Simulation summary

Compound  Space group  System  Functional  Remark  Result
non-crystalline InGaZnO4 carrying 6.9 OH per nm² of surface  -  surface Zn atom (bonded to 4 O; 2.6 Å below the adsorbate-free surface's top heavy atom) beside the adsorbed product of the step O-H* + O-HfCl3* → (O)2HfCl2* + HCl (earlier: HfCl4 binds at O-H and loses Cl as HCl), adsorbed at an areal density of 0.86/nm²  r2SCAN on r2SCAN+rVV10 geometries  one small patch, and a learned potential made the glass; the surface is metastable, as it has a lower form; the product may have lower forms  Zn Bader charge (ground state) 1.30 e; Bader charge on Zn in the core-hole state, including the charge of the hole 1.89 e
Zn/1H-WSe2 monolayer with one upper-face Se monovacancy (one Zn atom, no substrate)  -  landing site for approach from below  r2SCAN+rVV10  -  Bader partial charge of zinc 0.05 e; atomic moment of zinc by Hirshfeld analysis 0.00 μB; spin moment of the whole cell (N↑ − N↓) 0 μB; nearest-neighbour Zn–Se distance 3.44 Å
an extra Zn atom in amorphous Ta2O5  -  charge +2, mean over cells  r2SCAN  a learned potential made the glass  Bader net charge q_B of Zn at the initial site of the migration path 1.41 e; net spin moment at the start of migration 0 μB; nearest-neighbor distance of Zn in the initial state of migration 1.94 Å; network deformation energy of the glass in the initial configuration of the diffusion hop 1.90 eV
hydroxylated α-Al2O3(0001), with 15.3 bridging OH per nm²  -  Zn atom (bonded to 2 Cl, and to 2 O of the surface) of intact adsorbed ZnCl2, coverage 0.73 per nm²  r2SCAN on r2SCAN+rVV10 geometries  -  Zn Bader charge (ground state) 1.22 e; Bader charge on Zn in the core-hole state, including the charge of the hole 1.79 e; number of electrons gained by the adsorbate on core-hole formation from Bader analysis, which overestimates the charge transfer 0.18
wurtzite ZnO  P63mc  K on Zn's site, charge -1, atom: Zn with 4 O at 1.98 to 2.04 Å, 5.0 Å from the defect  r2SCAN  -  net Bader charge on Zn in the ground state 1.30 e; Bader charge difference Δq of Zn (defective minus pristine crystal) 0.03 e
WN  Pm-3m  zinc on the nitrogen site  r2SCAN  -  partial charge on zinc from Bader analysis 0.52 e; Zn magnetic moment 0.0 μB; defect relaxation volume 6.8 Å³; shortest Zn-N interatomic distance 2.14 Å; shortest Zn-W interatomic distance 2.66 Å
GaSb  F-43m  Zn substituting for Ga at the (110) antiphase boundary, in the q = -1 charge state  r2SCAN (VASP)  -  Bader charge of Zn at the site nearest the fault plane 0.2 e; minimum Zn–Ga separation for the site nearest the fault plane 2.380 Å; off-center displacement of Zn at the site closest to the fault plane 0.07 Å; Bader charge on Zn in the bulk-like region far from the fault 0.3 e; d_min(Zn–Sb) far from the fault 2.616 Å; off-center displacement of Zn far from the fault 0.01 Å
TaC  Fm-3m  interstitial Zn  r2SCAN  -  partial charge on zinc from Bader analysis 0.45 e; Zn magnetic moment 0.0 μB; defect relaxation volume 17.9 Å³; shortest Zn-C interatomic distance 1.97 Å; shortest Zn-Ta interatomic distance 2.32 Å
one Zn atom on defect-free freestanding single-layer 1T-HfS2  -  adatom at its binding site  r2SCAN+rVV10  -  Bader partial charge of zinc 0.12 e; atomic moment of zinc by Hirshfeld analysis 0.00 μB; spin moment of the whole cell (N↑ − N↓) 0 μB; nearest-neighbour Zn–S distance 3.23 Å
TiN  Fm-3m  vacancy-mediated migration of zinc, substitutional on the N site, paired with V_N  r2SCAN  -  zinc Bader net charge in the minimum-energy state -1.01 e; m_Zn, lowest-energy state 0.0 μB; relaxation volume Ω_rel of the lowest-energy state 10.2 Å³; shortest Zn-Ti distance in the lowest-energy state 2.27 Å
one Zn atom on free-standing monolayer 1H-TaS2 with two S vacancies, one in each face and as close as they can be  -  where it lands  rev-vdW-DF2  -  Bader partial charge of zinc 0.21 e; atomic moment of zinc by Hirshfeld analysis 0.00 μB; spin moment of the whole cell (N↑ − N↓) 0.22 μB; nearest-neighbour Zn–Ta distance 2.81 Å
AlAs  F-43m  substitutional Zn on the Al site at the (111) intrinsic stacking fault, in the q = -1 charge state  r2SCAN  -  Bader charge of Zn at the site nearest the fault plane 0.62 e; nearest-neighbour distance of Zn at the site closest to the fault plane 2.458 Å; Bader charge on Zn in the bulk-like region far from the fault 0.61 e; d_NN(Zn) far from the fault 2.453 Å
Nb  Im-3m  Zn on Nb's site at the top of the slip by 1/2[1-11] on (110)  r2SCAN  -  Bader charge of Zn at the site nearest the fault plane -0.72 e; nearest-neighbour distance of Zn at the site closest to the fault plane 2.787 Å; Bader charge on Zn in the bulk-like region far from the fault -0.72 e; d_NN(Zn) far from the fault 2.864 Å; relaxation volume at a bulk-like site far from the fault plane -3.6 Å³
HfN  Fm-3m  zinc on the hafnium site  r2SCAN  -  partial charge on zinc from Bader analysis 1.18 e; Zn magnetic moment 0.0 μB; defect relaxation volume -1.8 Å³; shortest Zn-N interatomic distance 2.25 Å
an extra Zn atom in amorphous SiO2 of low density  -  charge +1, mean over cells' lowest sites  r2SCAN  the glass is a bond-switching model  Bader partial charge of zinc 0.81 e; spin moment of the whole cell (N↑ − N↓) 1 μB
one Zn atom on a perfect, vacancy-free 1H-MoS2 ML sheet (freestanding)  -  adatom at its binding site  r2SCAN+rVV10  -  Bader partial charge of zinc 0.10 e; atomic moment of zinc by Hirshfeld analysis 0.00 μB; spin moment of the whole cell (N↑ − N↓) 0 μB; nearest-neighbour Zn–S distance 3.22 Å